TaO2 in Fm-3m, (211) surface by r2SCAN meta-GGA => work function φ 4.45 eV
TaCoAs2 in P6_3/mmc, no. 194, (20-21) facet, nonmagnetic calculation by r2SCAN meta-GGA => work function φ 5.11 eV
Ba3Sn4Ge2 in P-3m1, (01-13) surface by r2SCAN meta-GGA => work function φ 3.57 eV
Ni9Ge in Cmmm, no. 65, (131) facet by r2SCAN meta-GGA => work function φ 4.62 eV